Computed values

Task: estimate the r²SCAN result for K2TiRuF6 in Fm-3m (remark: doubtful).
Answer: volume 15.7 Å³/atom

Task: estimate the PET-OMat-S (machine-learned potential) result for monoclinic MoVC in P21/m, monoclinic.
Answer: bulk modulus 226 GPa

Task: estimate the PBEsol result for monoclinic Ag2In2TeSe3 in C2, monoclinic (remark: without LO-TO splitting).
Answer: highest zone-center phonon frequency 200 cm-1

Q: What does HSE06 give for SrAuZnGa2 in I-4m2?
A: The calculated band gap is 0.00 eV.

Task: estimate the r2SCAN+D3(BJ) result for monoclinic Ga2Te2Se in Cm, monoclinic.
Answer: highest zone-centre vibration of the computed cell 264.6 cm⁻¹

Q: What does HSE06 give for trigonal Rb2LiAlF6 in P-3m1, trigonal (-1% isotropic strain within the (11-20) plane)?
A: The lowest optical phonon at the zone centre (negative if imaginary) is 38.06 cm⁻¹.

Task: estimate the vdW-DF2 result for orthorhombic Mg2ZrIn5 in C222, orthorhombic.
Answer: formation energy 0.01 eV/atom

Q: What does HSE06 give for LaCuTe2 in P-421m?
A: The volume is 32.6 Å³/atom.

Task: estimate the PBEsol+SOC result for cubic Eu2FeH6 in Fm-3m, cubic (+0.5% isotropic strain within the (001) plane).
Answer: largest spin moment on one atom 6.511 μB and largest orbital moment on one atom, in size 0.386 μB

Q: What does SOGGA11 give for In4GaN5 in Imm2?
A: The volume is 14.8 Å³/atom.

Task: estimate the HISS result for K4Ca2Cd2Bi3Sb in Fmm2.
Answer: mean electron effective mass 0.10 m_e

Task: estimate the SG4 result for tetragonal GaAl4N2P3 in I-4m2, tetragonal (+1.6% isotropic strain within the (001) plane) (remark: without LO-TO splitting).
Answer: highest zone-center phonon frequency 557 cm-1

Q: What does SevenNet-l3i5 (machine-learned potential) give for monoclinic KZrSbO5 in C2/c, monoclinic (remark: without LO-TO splitting)?
A: The highest zone-center phonon frequency is 808 cm-1.

Q: What does HSE12s give for tetragonal YCdCu in I4mm, tetragonal (lattice fixed to that of YAgCu)?
A: The density of states within about 0.2 eV of the Fermi level is 0.452 states/eV per atom and the mean Fermi velocity is 4.696 10⁵ m/s.

Q: What does GFN1-xTB (tight binding) give for hexagonal ordered W0.25Mo0.75S2 in P-6m2, hexagonal (+2.25% shear, axes [1-100] and [0001]) (remark: doubtful: it relaxed to a cell whose proportions differ from the given one's by over 8%)?
A: The lowest optical phonon at the zone centre (negative if imaginary) is 11.92 cm⁻¹.

Task: estimate the r²SCAN result for tetragonal Rb2Mg2PBi in P4mm, tetragonal.
Answer: hole mass (harmonic mean over directions) 0.514 m_e

Task: estimate the PBEsol result for monoclinic Na2MgZrS4 in P2/m, monoclinic.
Answer: hole mass (harmonic mean over directions) 0.574 m_e, shear modulus (Hill average) 32.86 GPa, Young's modulus (Hill average) 81.70 GPa, Poisson's ratio (Hill average) 0.243 and longitudinal speed of sound in a polycrystal 5.642 km/s

Q: What does LDA give for tetragonal Cs4OCl2 in I4/mmm, tetragonal?
A: The volume is 35.8 Å³/atom.

Task: estimate the LDA+SOC result for rhombohedral BaReF6 in R-3, rhombohedral.
Answer: net magnetic moment 0.35 μB/atom

Task: estimate the PET-OMAD-S (machine-learned potential) result for cotunnite-type lead(II) bromide in Pnma, orthorhombic.
Answer: shear modulus (Hill average) 6.06 GPa, Young's modulus (Hill average) 16.50 GPa, Poisson's ratio (Hill average) 0.362, longitudinal speed of sound in a polycrystal 2.033 km/s, transverse speed of sound in a polycrystal 0.946 km/s and elastic Debye temperature 102.0 K

Task: estimate the HSE06 result for orthorhombic LuAuOSe in Cmme, orthorhombic (remark: doubtful).
Answer: hole mass (harmonic mean over directions) 0.272 m_e

Q: What does MACE-MPA-0 (machine-learned potential) give for PbSe2 in I4/mcm?
A: The lowest optical phonon at the zone centre (negative if imaginary) is -34.54 cm⁻¹.

Task: estimate the EV93 result for tetragonal CaMg2H6 in P4/mmm, tetragonal.
Answer: calculated band gap 3.19 eV

Task: estimate the SG4 result for cubic PdAg7 in Fm-3m, cubic.
Answer: volume 16.3 Å³/atom

Q: What does r²SCAN give for rhombohedral B7P2As3Sb2 in R3m, rhombohedral (+3.6% isotropic strain within the (11-20) plane)?
A: The lattice constant a is 3.519 Å, the lattice constant c is 61.11 Å, the density is 4.710 g/cm³, the mean distance to the nearest neighbour is 2.087 Å, the shortest distance from Sb to its first shell of neighbours is 2.190 Å and the longest distance from Sb to its first shell of neighbours is 2.380 Å.

Q: What does MACE-MPA-0 (machine-learned potential) give for tetragonal TiVN in P4/nmm, tetragonal?
A: The shear modulus (Hill average) is 118.8 GPa, the Young's modulus (Hill average) is 300.4 GPa, the elastic constant C11 is 374.4 GPa, the elastic constant C12 is 126.8 GPa, the elastic constant C13 is 124.1 GPa and the elastic constant C33 is 415.1 GPa.

Q: What does HSE06 give for orthorhombic MnPtNi4 in Cmmm, orthorhombic?
A: The density of states within about 0.2 eV of the Fermi level is 0.289 states/eV per atom, the spin polarisation near the Fermi level is -26.41 % and the largest spin moment on one atom is 4.169 μB.

Q: What does PBEsol give for tetragonal VAu3 in I4/mmm, tetragonal (remark: not the ground state)?
A: The elastic constant C12 is 142.2 GPa, the elastic constant C13 is 150.3 GPa, the elastic constant C33 is 197.7 GPa, the elastic constant C44 is 74.08 GPa, the largest spin moment on one atom is 2.007 μB and the Drude plasma energy (mean over directions) is 3.736 eV.

Task: estimate the r2SCAN+D4 result for Al2In2N2PAs in Pmm2 (+1% biaxial strain in the (100) plane).
Answer: calculated band gap 0.00 eV

Task: estimate the r²SCAN result for trigonal Ca2ZnTe3 in P-3m1, trigonal.
Answer: formation energy -1.29 eV/atom

Task: estimate the r²SCAN result for orthorhombic NbVNi4 in Cmmm, orthorhombic.
Answer: density 8.617 g/cm³, mean distance to the nearest neighbour 2.511 Å, mean distance from Nb to its 10 nearest neighbours 2.539 Å and mean distance from V to its 10 nearest neighbours 2.530 Å

Task: estimate the PET-OMat-S (machine-learned potential) result for tetragonal ordered Mg0.5Zn0.5Se in I-42d, tetragonal.
Answer: volume 25.3 Å³/atom